[HSE06 + spin-orbit coupling] wurtzite ZnTe (P63mc), electrons: Seebeck coefficient α for a doping density of 1e+18/cm³ at 900 K = -510 μV K⁻¹, Seebeck coefficient α for a doping density of 1e+19/cm³ at 900 K = -330 μV K⁻¹, Seebeck coefficient α for a doping density of 1e+20/cm³ at 900 K = -212 μV K⁻¹, Seebeck coefficient α for a doping density of 1e+21/cm³ at 900 K = -128 μV K⁻¹
[r2SCAN] Cu2MgSe2 (R-3m): vibrational Helmholtz energy A_vib at 50 K = 25 meV/atom, vibrational Helmholtz energy A_vib at 100 K = 20 meV/atom, vibrational Helmholtz energy A_vib at 200 K = -3 meV/atom, vibrational Helmholtz energy A_vib at 298 K = -38 meV/atom, vibrational Helmholtz energy A_vib at 600 K = -187 meV/atom, vibrational Helmholtz energy A_vib at 1000 K = -444 meV/atom
[r2SCAN] CuAlCr4S8 (F-43m): cV(298 K) = 0.546 J/(g K)
[r2SCAN] chalcopyrite BeGeP2, for T = 600 K: lattice heat conductivity = 31 W/mK, phonon thermal conductivity of the isotopically pure crystal = 34 W/mK, κph with boundary scattering for 100 nm grains = 11 W/mK, phonon thermal diffusivity Dph = 14 mm²/s, CV = 2.22 MJ/(m³ K), heat-capacity-weighted anharmonic linewidth (% of frequency) = 0.61
[r2SCAN+rVV10] SrBr2 (P4/n), for T = 300 K: κL,a = 0.63 W/mK, b-direction phonon thermal conductivity kph = 0.63 W/mK, phonon thermal conductivity parallel to c = 0.51 W/mK
[r2SCAN] Ba2Sc2O5 (Pbam), at 300 K: median free path of the heat carriers = 28 nm, median speed of heat-carrying phonons = 2.8 km/s, median τph (heat carriers) = 8.9 ps
[HSE06 + spin-orbit coupling] Li7Sn2 (Cmmm), n-type carriers: Seebeck coefficient α for a doping density of 1e+18/cm³ at 900 K = -12 μV K⁻¹, Seebeck coefficient α for a doping density of 1e+19/cm³ at 900 K = -12 μV K⁻¹, Seebeck coefficient α for a doping density of 1e+20/cm³ at 900 K = -12 μV K⁻¹, Seebeck coefficient α for a doping density of 1e+21/cm³ at 900 K = -7 μV K⁻¹
[HSE06 + spin-orbit coupling] SrY2Si2S8 (Cc), n-type carriers: Seebeck coefficient α for a doping density of 1e+18/cm³ at 600 K = -734 μV K⁻¹, Seebeck coefficient α for a doping density of 1e+19/cm³ at 600 K = -535 μV K⁻¹, Seebeck coefficient α for a doping density of 1e+20/cm³ at 600 K = -336 μV K⁻¹, Seebeck coefficient α for a doping density of 1e+21/cm³ at 600 K = -134 μV K⁻¹